DFT results

| compound | symmetry | system | functional | remark | result |
|---|---|---|---|---|---|
| TiZr<sub>3</sub>S<sub>8</sub> | R-3m | - | PBEsol | - | ρ<sub>calc</sub> 3.683 g cm⁻³; average nearest-neighbor distance ⟨d<sub>NN</sub>⟩ 2.480 angstrom; unit cell dimension a 7.262 angstrom; unit-cell edge length c 17.12 angstrom; average bond length from Zr to its 6 closest atoms 2.543 angstrom |
| GeSiCSn | R3m | neutral Vac<sub>Sn</sub>, supercell of 28 atoms | PBE | - | D(E) averaged from about 0.4 eV below to about 0.4 eV above E<sub>F</sub> 0.251 states/eV per atom |
| Sc<sub>2</sub>In<sub>3</sub>AlN<sub>6</sub> | C2/m | - | r2SCAN | - | unit cell dimension a 5.568 angstrom; b-axis length 9.622 angstrom; unit-cell edge length c 5.513 angstrom; ρ<sub>calc</sub> 6.518 g cm⁻³; average nearest-neighbor distance ⟨d<sub>NN</sub>⟩ 2.185 angstrom; β (conventional cell) 109.8 ° |
| Ta<sub>2</sub>O<sub>5</sub> (tantalum(V) oxide) | Cmmm | Cl<sub>O</sub> (site 3 of 3), substituted fraction x = 1/20 | r²SCAN+D3(BJ) | doubtful: it includes the strain energy of another functional's geometry | substitution energy E<sub>sub</sub> 3.59 eV |
| Co<sub>2</sub>PtPdSi<sub>4</sub> | Pm | Zn<sub>Co</sub> (next to 2 Co, 2 Pt and 6 Si), substituted fraction x = 1/8 | r2SCAN | - | D(E) averaged from about 0.4 eV below to about 0.4 eV above E<sub>F</sub> 0.256 states/eV per atom |
| BaPd<sub>2</sub>As<sub>2</sub> | P2/m | neutral Ba<sub>i</sub>, supercell of 30 atoms | rSCAN | - | D(E) averaged from about 0.4 eV below to about 0.4 eV above E<sub>F</sub> 0.365 states/eV per atom |
| Si<sub>2</sub>SeS<sub>3</sub> | Cm | - | RPBE+D3 | doubtful: it includes the strain energy of another functional's geometry | ΔH<sub>f</sub> -0.66 eV/atom |
| SnSi3 | R3m | B substituting for Si (next to 3 Si and 1 Sn), 1 in 21 | PBEsol | - | unit cell dimension a 3.964 angstrom; unit-cell edge length c 19.85 angstrom; mean dopant-site bond length (CN = 4) 2.160 angstrom; relative variation of the volume per atom -3.540 % |